First-principles data

formula & symmetry & theory & remark & result \\
\hline
BeTlAlSe4 & I-4 & PET-OMAD-S (machine-learned potential) & - & frequency of the lowest Γ-point optical mode (negative values denote imaginary frequencies) 61.54 cm^-1 \\
Ag2 Cu1 Sr1 & R3m & PBEsol & without LO-TO splitting & maximum zone-center phonon frequency (no LO-TO splitting) 186 cm^-1 \\
Ag2 Al1 Pd2 & I4/mmm & HSE06 & - & D(E) averaged from about 0.2 eV below to about 0.2 eV above E$_F$ 0.210 states/eV per atom \\
BiNbO4 & I41/amd & PBEsol & doubtful: two programs disagree under PBEsol & enthalpy of formation -2.1 eV atom⁻¹ \\
stannite-type CuMn$_2$InSe$_4$ & - & HSE06 & - & volume per atom 25 Å^3/atom \\
Cd4ZnS3Se2 & Imm2 & PET-OMat-S+D3(BJ) (machine-learned potential) & - & shear modulus (VRH average) 17.49 GPa; Young's modulus (Voigt–Reuss–Hill average) 47.58 GPa; ν$_{VRH}$ 0.360; aggregate compressional wave velocity V$_P$ 3.972 km/s; isotropic aggregate V$_S$ 1.857 km/s; Debye temperature (elastic) 212.4 K \\
Pb4ZnTeSe4 & I4/m & PET-OMAD-S (machine-learned potential) & - & incompressibility 45 GPa \\
O8 Pt1 Sn3 & Immm & r²SCAN & - & volume per atom 12 Å^3/atom \\